Q: What does HSE06 give for KBaNbO4 [Aem2]?
A: The energy of formation is -2.7 eV per atom.